Computed values

1. SiO2(101) (α-cristobalite, 4.9 single silanols/nm²), band of the Hf-O stretch of O bonded to Hf and Zr (mixed with the Zr-O stretch of O bonded to Hf and Zr; one mode per cell) at the reacting site after the step Zr-O-H* + HfCl4 → Zr-O-HfCl3* + HCl (earlier: ZrCl4 binds at O-H and loses Cl as HCl, then H2O replaces the grafted group's Cl with OH, releasing HCl (three times)), cell area 1.6 nm²: rev-vdW-DF2 (remark: not checked against measurements; the product may have lower forms; less sure, as it couples to atoms that were held) infrared intensity per cell for polarization perpendicular to the surface 17 km/mol